First-principles data

Compound; Space group; Method; Result
ScCdGa; P-6m2; vdW-DF2; volume per atom 21.6 A^3/atom
trigonal ordered W0.25Mo0.75SeTe; P3m1, #156; r2SCAN+D3(BJ); "a 3.410 Å; c-axis lattice parameter 27.21 Å; crystal density 7.864 g/cm3; mean nearest-neighbour (NN) spacing 2.624 Å; shortest center-to-vertex distance in the Se coordination polyhedron 2.550 Å; maximum first-shell bond length around selenium 2.554 Å"